formula  symmetry  system  theory  remark  result
a-Ga-Zn-O (cation ratio Ga:Zn = 1:5)  -  O atom (bonded to 1 Ga and 3 Zn; 3.67 Å from the defect) at an O vacancy (charge 0; the missing O was bonded to 1 Ga and 2 Zn; nearest metals Ga at 1.5 Å, Zn at 1.5 Å, Zn at 1.8 Å, Ga at 3.1 Å and Zn at 3.2 Å)  DFT (r2SCAN)  not checked against measurements; a learned potential made the glass; with the core hole its sign may differ  initial-state O 1s binding energy relative to the average for oxygen in the defect-free film 0.27 eV; O 1s BE shift (initial state only, same atom, defective minus pristine) -0.05 eV
a free-standing (001) film of 6 cation layers cut from polar orthorhombic (Pca21) HfO2  -  polar axis c, with 2 × (O added as a peroxide) on each face per 26 Å² cell, faces named by its polarization as cut  PBEsol on r2SCAN+rVV10 geometries  not checked against measurements; the film left that phase as it relaxed, and what it became depends on the search; rough, as the bare film leaves this phase  energy change on O2 uptake by the bare film to form peroxide, per oxygen atom added (negative if favored) 0.187 eV
a-Ga-Zn-O (cation ratio Ga:Zn = 5:1)  -  Zn atom (bonded to 6 O at 2.05 to 2.42 Å), defect-free, melt-quenched sample 6  HSE06 on r2SCAN geometries  such values missed their lab check; a learned potential made the glass  ⁶⁷Zn C_Q 10.9 MHz
bare tetragonal SrTiO3(001), TiO2-ended  -  etch step CCl4(g) → CCl3 (on 2 Ti) + Cl (on 1 Ti), where the CCl3 is held only through its Cl, with no bond from its C to the surface (CCl4 breaking its C-Cl bond), 1.21 nm² cell  r2SCAN+rVV10  -  zero-point energy correction to the pre-reaction adsorption energy 0.02 eV; ΔZPE of reaction (separated reactants → product) -0.03 eV
bare Pd(111) surface  -  ordered monolayer of the phosphonic acid C4H11O3P (R-PO(OH)2 → RPO3H* + ½ H2, R = butyl)  BEEF-vdW on rev-vdW-DF2 geometries  not checked against measurements; r2SCAN+rVV10's magnetism here may be an artefact; a small difference, which magnifies errors  incremental reaction energy per added molecule (3.81 → 4.36 nm⁻², negative if exothermic) -0.3 eV; incremental reaction energy per added molecule (4.36 → 5.09 nm⁻², negative if exothermic) 1.2 eV
the reaction CHC* → CH* + C* on Al/Cu-terminated θ-CuAl2(101)  -  -  harmonic transition-state theory on optB88-vdW//rev-vdW-DF2  the same calculation in rev-vdW-DF2 missed its lab check on barriers; the saddle has no imaginary mode on a rigid slab; the surface itself rearranges  lg(k_fwd/s⁻¹) at 200 °C 1.4; lg(k_fwd/s⁻¹) at 300 °C 3.4; lg(k_fwd/s⁻¹) at 400 °C 4.9
gas-phase dissociative ionization e⁻ + SbMe2(OSiMe3) → SbMe2⁺ + OSiMe3 + 2 e⁻  -  -  ωB97M-V//ωB97X-D3(BJ)  not checked against measurements  thermodynamic energy threshold E_thr at 0 K 11.17 eV
zinc-blende CdTe  F-43m  vacancy of Te, net spin 1 μB at charge +1 and 0 μB at charge 0  r2SCAN + one-dimensional multiphonon theory with HSE06 coupling  one charge is never the lowest (negative U); one vibration describes it poorly; from an extrapolated curve; such values missed their lab check badly, and real capture can be far faster  hole capture cross section by direct multiphonon emission at 300 K for the defect in charge state 0 1.3e-15 cm²